Computed values

We ran DFT-r2SCAN on UPd2Ge2 (I4/mmm) and found that its (ρλ)_max (worst transport axis) is 18.8 ×10⁻¹⁶ Ω m². We ran DFT-r2SCAN on RhCu2Zn5 (I4/mmm) and found that its (ρλ)_max (worst transport axis) is 17.0 ×10⁻¹⁶ Ω m². We ran DFT-r2SCAN on MgIn15Sn4 intermetallic (P4/mmm, No. 123) and found that its (ρλ)_max (worst transport axis) is 14.2 ×10⁻¹⁶ Ω m². We ran r2SCAN+U on manganese rhodium oxide (MnRhO4) (Cmmm, No. 65) and found that its (ρλ)_max (worst transport axis) is 59.5 ×10⁻¹⁶ Ω m² and its charge-current spin polarization Pj is 45 %. When FeNi14Ru intermetallic (Amm2, No. 38) is calculated with DFT-r2SCAN, the (ρλ)_max (worst transport axis) is 14.2 ×10⁻¹⁶ Ω m² and the charge-current spin polarization Pj is 42 %. When titanium phosphide (Ti2P) (I4/mmm, No. 139) is calculated with DFT-r2SCAN, the (ρλ)_max (worst transport axis) is 29.5 ×10⁻¹⁶ Ω m². When Ba2Pd4InSn intermetallic (P-3m1, No. 164) is calculated with DFT-r2SCAN, the (ρλ)_max (worst transport axis) is 186 ×10⁻¹⁶ Ω m². We ran DFT-r2SCAN on MgSc8S4 (I4/m) and found that its (ρλ)_max (worst transport axis) is 32.9 ×10⁻¹⁶ Ω m². When praseodymium magnesium germanide (Pr4Mg5Ge6) (Cmc2_1, No. 36) is calculated with DFT-r2SCAN, the (ρλ)_max (worst transport axis) is 281 ×10⁻¹⁶ Ω m². We ran DFT-r2SCAN on Mn2CoZn (P4mm) and found that its (ρλ)_max (worst transport axis) is 18.3 ×10⁻¹⁶ Ω m² and its charge-current spin polarization Pj is 21 %. We ran DFT-r2SCAN on Sc3RhIr2Sn3 intermetallic (P-62m, No. 189) and found that its (ρλ)_max (worst transport axis) is 26.2 ×10⁻¹⁶ Ω m². We ran DFT-r2SCAN on NbV2Au2 intermetallic (I4/mmm, No. 139) and found that its (ρλ)_max (worst transport axis) is 25.3 ×10⁻¹⁶ Ω m². We ran DFT-r2SCAN on Sr4Pt2Al3 intermetallic (C2/m, No. 12) and found that its (ρλ)_max (worst transport axis) is 46.5 ×10⁻¹⁶ Ω m². When Hf3Rh4Zn intermetallic (P4/mmm, No. 123) is calculated with DFT-r2SCAN, the (ρλ)_max (worst transport axis) is 21.7 ×10⁻¹⁶ Ω m². When Ti8Rh3Pd intermetallic (P4/mmm, No. 123) is calculated with DFT-r2SCAN, the (ρλ)_max (worst transport axis) is 33.5 ×10⁻¹⁶ Ω m². When HfCo6Ga6 (Immm) is calculated with DFT-r2SCAN, the (ρλ)_max (worst transport axis) is 110 ×10⁻¹⁶ Ω m².